First-principles data

Task: estimate the r2SCAN result for Ir_Co in cubic V₆RhCo in Pm3̄, No. 200 (1 in 4).
Answer: unit-cell parameter a 4.702 Å, average distance from the dopant site to its 12 nearest neighbors 2.654 Å and per-atom volume change ΔV/V_0 1.084 %